{"compound": "Pt4Zr4CN", "space_group": "C2/m", "system": "on the lattice of Hf4Zr4CN", "method": "HSE12s", "N(E) within ~0.2 eV of EF [states/eV per atom]": 0.553}
{"compound": "BaAlBr6", "space_group": "Fm-3m", "method": "r²SCAN-L", "N(E) within ~0.2 eV of EF [states/eV per atom]": 1.379}
{"compound": "LiMgLa2Ru2Si4", "space_group": "C222", "method": "DFT-PBEsol", "N(E) within ~0.2 eV of EF [states/eV per atom]": 0.746}
{"compound": "SnInO4", "space_group": "I-4m2", "method": "DFT (LDA)", "N(E) within ~0.2 eV of EF [states/eV per atom]": 1.150}